Simulation summary

Calculations on TiNb3O8 (space group Immm) with RPBE yield a density of states within about 0.4 eV of the Fermi level of 0.424 states/eV per atom.
Calculations on AlCTaTi (space group P63mc) with DFT-PBEsol yield a density of states within about 0.4 eV of the Fermi level of 0.336 states/eV per atom and an energy relative to the P-3m1 order with 0% unlike pairs of -33.29 meV/atom.
With DFT-PBEsol, we obtain for PbSn3Se8 (space group Cmmm) a density of states within about 0.4 eV of the Fermi level of 0.502 states/eV per atom.
With DFT (r2SCAN), we obtain for C4Nb3Ta3Ti2 (space group P3m1) (remark: doubtful) a density of states within about 0.4 eV of the Fermi level of 0.507 states/eV per atom.
With GFN1-xTB (tight binding), we obtain for Chevrel-phase Mo6NaSe8 (biaxially strained by -2.4% in the (0001) plane) a density of states within about 0.4 eV of the Fermi level of 0.801 states/eV per atom, an energy relative to the unstrained cell of 6.424 meV/atom and a mean in-plane stress, positive in tension of -2.569 GPa.
With DFT-PBEsol, we obtain for HfIrO8Ru2 (space group Pmmm) (biaxially strained by +4.5% in the (100) plane) a density of states within about 0.4 eV of the Fermi level of 0.680 states/eV per atom.
Calculations on HfTi2TaO8 (space group Pmmm) with DFT-PBE (remark: doubtful) yield a density of states within about 0.4 eV of the Fermi level of 0.313 states/eV per atom and a spin polarisation near the Fermi level of 37.03 %.
With DFT-PBEsol, we obtain for Al8Cu2NiTi (space group P422) (biaxially strained by -2.4% in the (110) plane) a density of states within about 0.4 eV of the Fermi level of 0.449 states/eV per atom, an energy relative to the unstrained cell of 8.011 meV/atom and a mean in-plane stress, positive in tension of -3.853 GPa.